Computed values

With RPBE against the same structure, we obtain for RhO(OH) [R3m, #160] (compare: structure) a DFT-RPBE total energy minus that of the lower structure reported for this attempt of 8 meV/atom.
Calculations on NaMgP [P4/nmm, #129] with DFT (r2SCAN) yield a static relative permittivity εs entering the polaron model of 16.0.
With PBEsol, fully quasi-harmonic, we obtain for PmErIn2Te4 [R-3m, #166] a fully quasi-harmonic average linear thermal expansivity at 300 K using the PBEsol functional of 22.9 ×10⁻⁶ K⁻¹.
Calculations on NaAsF6 [Cm, #8] with hybrid DFT (HSE06) yield a calculated direct gap Eg^dir of 8.15 eV.
With DFT (PBEsol), we obtain for PdAlO2 [R-3m, #166] a phonon-limited resistivity along the most conductive direction at 300 K of 2.52 micro-ohm cm, a resistivity anisotropy ρ_max/ρ_min of 21.02, a phonon contribution to the electrical resistivity at 77 K (Ziman formula) of 0.49 micro-ohm cm, a phonon-limited temperature coefficient of resistivity α (300 K) of 0.41 % per K, an electron mean free time in the Drude model at 300 K of 83.5 fs and a PBEsol plasma energy of 3.99 eV.
Calculations on PbI2 [P-3m1, #164] with r2SCAN+rVV10 yield an Eb (lowest exciton, electronic + ionic screening) of 0.0601 eV, a radius of the lowest excitonic state with phonon screening of 11.9 Å, an energy below which phonons contribute 90% of the ionic screening of 15 meV, a relative lowering of the ground-state exciton binding energy by lattice polarization of 49 % and a ratio of direct exciton binding energy to highest polar phonon energy of 3.95.
Experiment gives WS2 (R3m) a density of 7.73 g/cm³ (3R). Experiment gives WS2 (P63/mmc) a cohesive energy of 5.78 eV per atom. Calculations on 3R-WS2 with r2SCAN+rVV10 yield a ρ_calc of 7.58 g/cc, a formation energy ΔEcp relative to the most competing phases of -915 meV/atom and a cohesive energy of 5.77 eV atom⁻¹.
Calculations on Li2NiRu3Si2 [P-4m2, #115] (wavelength: 633, thickness: 10) with r2SCAN, for the best-conducting or the mean polarisation yield a lowest plasmon energy ħω_p (highest-conductivity or averaged polarization) of 22.06 eV.
With r2SCAN+rVV10, we obtain for BaICl [Pnma, #62] a total magnetic moment per atom of 0.0 μB per atom.
Calculations on ThNiC [P42/mmc, #131] with DFT (r2SCAN) yield a cell volume per atom of 17 Å³ per atom.
With r2SCAN+D4, we obtain for TaIBr3 [Immm, #71] a calculated energy band gap of 1.3 eV.
Calculations on NaB2P2 [Pmm2, #25] (wavelength: 633, thickness: 10) with DFT (PBEsol) yield a b* of -8, a chroma C* of 23, a solar absorptivity of a planar surface of 54 %, a light transmittance τv of a layer of thickness 10 nm under daylight illumination of 87 %, a photon-energy span of the hyperbolic band of 0.93 eV and an absolute reflectance anisotropy between polarizations at 633 nm of 56 points.